DFT results

We ran r2SCAN with independent particles and G0W0's gap, at long wavelengths on Mg3Si4(BF4)6F16 (P-3) (gap: G0W0, wavelength: 150, thickness: 500) and found that its independent-particle refractive index in the long-wavelength limit is 1.27 and its static birefringence Δn (IPA) is 0.002.